DFT results

With DFT-r2SCAN, we obtain for Hf2Pt3Au3 (R32) a mean Bader basin volume (Hf) of 12.6 Å³, a mean Bader basin volume (Pt) of 19.3 Å³ and a mean Bader basin volume (Au) of 18.8 Å³.